compound	symmetry	system	theory	result	experimental value
Sr2FeTiO6	Fm-3m	-	DFT (r2SCAN)	largest local moment 3.24 μ_B; μ0M 0.00 T; magnitude of the spin polarisation P at the Fermi energy 0.00 %; energy by which FM order is favored over the best competing order -27 meV per magnetic atom	-
BaIr2BeB	I4mm	-	DFT (r2SCAN)	net magnetic moment μ 0.0 μB/atom	-
LaSeS	P21/c	-	DFT (r2SCAN)	formation enthalpy -2.1 eV/atom	-
Ge3Ir2Te3	R-3	temperature: 300, bands: hse06, carriers: holes, doping: 19	phonons at Γ and the response to a field (r²SCAN+rVV10)	static relative permittivity supplied to AMSET 24.2; effective PO phonon energy ħω_PO 23 meV	-
CsTeO2F	Cm	-	r²SCAN+rVV10	formation enthalpy -1.8 eV/atom	-
Bi3SbAs2	Cm	-	DFT (r2SCAN)	atomic volume 31 A^3/atom	-
CdSiTe3	P-31m	-	r²SCAN+D4	K0 23 GPa	-
AgInS2	R-3m	-	DFT (r2SCAN)	static relative permittivity 25	-
InIrS3	R-3	-	hybrid DFT (HSE06)	theoretical minimum direct band gap 1.93 eV	-
Ag2CdO4	I41/amd	-	DFT (r2SCAN)	net magnetic moment μ 0.0 μB/atom	-
KSnSb	P63mc	-	r²SCAN+rVV10	K0 26 GPa	-
ordered Ge0.75Si0.25	Pmc21	-	a fit to the RPA's screening (on r²SCAN's bands)	screening wave vector 1.21 Å⁻¹	-
CdAlGe3Si3AsSe	R3m	-	DFT (r2SCAN)	formation enthalpy -0.1 eV/atom	-
ZnBe2Se3	I-4m2	-	DD-RSH-CAM with spin-orbit coupling	theoretical DD-RSH-CAM Eg(min. direct) − Eg(fundamental) 0.31 eV	-
Na6Ti7O14	R-3	-	DFT (r2SCAN)	modulus of rigidity (G) 79 GPa; elastic modulus 196 GPa	-
Sr6Ca2YO9	R-3	(01-12) surface	r²SCAN+rVV10	γ_surf 0.9 J/m^2	-
Tl2BaTe2	R-3m	-	hybrid DFT (HSE06)	smallest vertical energy difference, up to 5 eV, between the electron band and the next band near the conduction band edge in HSE06 0.66 eV; heavier-carrier mean m* from HSE06 0.41 m_0	-
karrooite (MgTi2O5)	Cmcm	(113) facet	DFT (r2SCAN)	γ_surf 0.9 J/m^2	-
(11-24) Sr3(BO3)P surface	P63/mmc	-	DFT (r2SCAN)	γ_surf 0.9 J/m^2	-
CdGa18P18S	P1	-	r²SCANh	theoretical E_gap 2.3 eV	-
MoSb2O6	Aea2	nonmagnetic calculation	DFT (r2SCAN)	mass per unit volume 5.59 g/cm3; cohesion energy 4.79 eV/atom	-
Cs4KNiO4	Pbca	-	r²SCAN+U	phonon mean free path at 50% cumulative lattice thermal conductivity at 300 K (BTE, r2SCAN+U) 5.6 nm; relative weight of four-phonon processes in the scattering of heat-conducting phonons at 300 K (r2SCAN+U Boltzmann transport) 17.8 %	-
ordered Mg0.5Zn0.5O	P3m1	temperature: 300	DFT (r2SCAN)	lattice thermal conductivity κL in the c direction at 300 K from the phonon BTE with the r2SCAN functional 35.51 W/m-K	-
Sc2Zr3Te6	P-31m	(10-10) surface	r²SCAN+rVV10	γ_surf 0.8 J/m^2	-
Zn3BeAl8O16	P63mc	wavelength: 1064	at 1064 nm, r²SCAN carried to HSE06's gap by Miller's rule	largest effective nonlinear optical coefficient d_eff under phase matching at 1064 nm 0.00 pm/V; nonlinear optical figure of merit d²/n³ for phase matching at 1064 nm 0.00 pm²/V²; d_powder(1064 nm) 0.08 pm/V; maximum second-order NLO coefficient d with the second harmonic co-polarized with the 1064 nm pump 0.09 pm/V	-
CoBO3	P6322	-	DFT (r2SCAN)	r2SCAN phonon thermal conductivity in the a direction at 300 K from Boltzmann transport theory 49.32 W/m-K; b-axis lattice thermal conductivity at 300 K from the Boltzmann transport equation with r2SCAN 49.32 W/m-K; lattice thermal conductivity κL in the c direction at 300 K from the phonon BTE with the r2SCAN functional 48.15 W/m-K; phonon mean free path at 50% cumulative lattice thermal conductivity at 300 K (BTE, r2SCAN) 73.9 nm; isotopically pure average lattice thermal conductivity at 300 K (r2SCAN, BTE) 49.48 W/m-K; r2SCAN BTE 4ph share of heat-carrying phonon scattering at T = 300 K 2.0 %	-
Ba5Pd4S	P-4m2	-	DFT (r2SCAN)	theoretical E_gap 0.0 eV	-
BaSr4Ti8Sn3O24	Pmm2	-	DFT (r2SCAN)	net magnetic moment μ 0.0 μB/atom	-
ordered In0.25Ga0.75As	Pmn21	-	hybrid DFT (HSE06)	theoretical minimum direct band gap 1.02 eV	In0.25Ga0.75As (alloy, F-43m): band gap 1.18 eV (film, strained on GaAs, optical measurement)
CsMgBr3	Pm-3m	-	DFT (r2SCAN)	net magnetic moment μ 0.0 μB/atom	-
Sc6O5N	C2/m	-	DFT (r2SCAN)	atomic volume 11 A^3/atom	-
Ti8O5N3F8	P4/mmm	-	DFT (PBEsol)	formation enthalpy -2.9 eV/atom	-